Simulation summary

CaZn2Si2 (calcium zinc silicide) (I4/mmm)
functional: DFT-PBEsol
electronic density of states near the Fermi level (within about 0.4 eV): 0.234 states/eV per atom

SrYAu2Zn2 intermetallic (P-3m1), (11-20) surface plane, thickness t = 4.5 Å
functional: DFT-r2SCAN
nearest-neighbor distance averaged over all atoms: 2.787 Å
distance between the top and bottom atomic planes of the slab: 2.884 Å
minimum interatomic distance: 2.657 Å

PdHg (P213), (001) surface, 7.8 Å film
functional: DFT-PBEsol
E_vac − EF: 4.68 eV

TiS3 (titanium sulfide), neutral S antisite on the Ti site (S_Ti) in a sheet, 32-atom host supercell
functional: TASK
remark: doubtful
ionization potential: 5.16 eV

MnRhTe, (110) film, about 11 Å thick (on the ordered crystal's own axes), with Fe for the outermost Mn
functional: DFT-HSE06
theoretical E_gap: 0.00 eV

Mg14InBi (P4/mmm)
functional: DFT (LDA)
electronic density of states near the Fermi level (within about 0.4 eV): 0.384 states/eV per atom

ordered W0.5Mo0.5O3 (Pm), substitutional N impurity at the O site (N_O) (site 1 of 6), 1 of 24 replaced
functional: r²SCAN+rVV10
lattice parameter along the a axis: 3.865 Å
b: 3.725 Å
c lattice constant: 7.068 Å
average distance from the dopant site to its 2 nearest neighbors: 1.979 Å
ΔV_atom/V_atom: 0.772 %

Cd3 Se1 Te4 Zn2 (I-4m2)
functional: Stillinger-Weber (force field)
lowest zone-center optical phonon frequency (negative if imaginary): 44.63 1/cm

LaRu2Ge2 (lanthanum ruthenium germanide) (I4/mmm), (100) surface plane, thickness t = 6.4 Å
functional: HSE12s
remark: doubtful: it includes the strain energy of another functional's geometry
surface formation energy: 2.02 J/m^2

HfVAl2 intermetallic (P4/mmm), neutral vacant vanadium site (Va_V), vs. pure elements, 32 atoms/cell
functional: PET-OMat-S (machine-learned potential)
formation energy E_f: 0.68 eV

HfZr6In (P4/mmm)
functional: DFT-r2SCAN
lattice parameter along the a axis: 4.475 Å
c lattice constant: 9.128 Å

ordered AlAs0.25Sb0.75 (P3m1), (11-20) surface plane, thickness t = 4.3 Å
functional: HSEsol
ionization potential: 5.85 eV

Co3Ag2Cu3 (P3m1)
functional: MS-B86bl
electronic density of states near the Fermi level (within about 0.4 eV): 0.573 states/eV per atom
degree of spin polarisation around EF: -47.07 %
largest local magnetic moment (spin contribution): 1.915 μB

K2 S4 Sb1 Y1 (P2/m), neutral Sb antisite on the S site (Sb_S) (next to 2 Sb and 1 Y), vs. pure elements, 32 atoms/cell
functional: DFT-PBEsol
formation energy E_f: 2.94 eV

Y2Se3 (yttrium selenide) (C2/c), (010) surface plane, thickness t = 12.0 Å
functional: DFT-PBEsol
CBM depth below vacuum: 3.72 eV

NbNi2 intermetallic (P6_3/mmc), (10-10) surface plane, thickness t = 4.1 Å
functional: DFT-r2SCAN
surface formation energy: 2.45 J/m^2